Simulation summary

Rb2KUCl8 (No. 10) | r2SCAN+U shifted to the HSE06 gap | refractive index in the long-wavelength limit: 1.64 | high-frequency dielectric constant: 2.68 | refractive index at 589 nm: 1.81 | long-wavelength Δn: 0.044 | birefringence (λ = 589 nm): 0.179 | absorption threshold for vertical transitions at α = 1 μm⁻¹: 2.13 eV
CsCuBeS2 (No. 67) | r2SCAN shifted to the HSE06 gap | refractive index in the long-wavelength limit: 2.14 | high-frequency dielectric constant: 4.57 | refractive index at 589 nm: 2.23 | long-wavelength Δn: 0.156 | birefringence (λ = 589 nm): 0.228 | Abbe no.: 15
CuInZrS3 (P21/m) | r2SCAN shifted to the HSE06 gap | refractive index in the long-wavelength limit: 3.09 | high-frequency dielectric constant: 9.53 | refractive index at 589 nm: 3.64 | long-wavelength Δn: 0.170 | birefringence (λ = 589 nm): 0.731 | absorption threshold for vertical transitions at α = 1 μm⁻¹: 1.42 eV
Na2CdGeS4 (No. 82) | r2SCAN+rVV10 shifted to the HSE06 gap | refractive index in the long-wavelength limit: 2.10 | high-frequency dielectric constant: 4.41 | refractive index at 589 nm: 2.19 | long-wavelength Δn: 0.066 | birefringence (λ = 589 nm): 0.065 | Abbe no.: 17
RbBa2PaS5 (No. 71) | r2SCAN+rVV10 shifted to the HSE06 gap | refractive index in the long-wavelength limit: 2.19 | high-frequency dielectric constant: 4.81 | refractive index at 589 nm: 2.35 | long-wavelength Δn: 0.100 | birefringence (λ = 589 nm): 0.109 | absorption threshold for vertical transitions at α = 1 μm⁻¹: 2.75 eV
AgTeO2F (No. 11) | r2SCAN+rVV10 shifted to the HSE06 gap | refractive index in the long-wavelength limit: 2.04 | high-frequency dielectric constant: 4.15 | refractive index at 589 nm: 2.10 | long-wavelength Δn: 0.149 | birefringence (λ = 589 nm): 0.168 | Abbe no.: 21
Fe5O7 (No. 8) | r2SCAN+U shifted to the HSE06 gap | refractive index in the long-wavelength limit: 2.56 | high-frequency dielectric constant: 6.57 | refractive index at 589 nm: 2.48 | long-wavelength Δn: 0.168 | birefringence (λ = 589 nm): 0.988 | absorption threshold for vertical transitions at α = 1 μm⁻¹: 1.45 eV
Ba4Cu3TiO9 (No. 223) | r2SCAN shifted to the HSE06 gap | refractive index in the long-wavelength limit: 2.29 | high-frequency dielectric constant: 5.23 | refractive index at 589 nm: 2.46 | Abbe no.: 7.4 | absorption threshold for vertical transitions at α = 1 μm⁻¹: 2.94 eV | computed onset energy in excess of the band gap E_g: 0.27 eV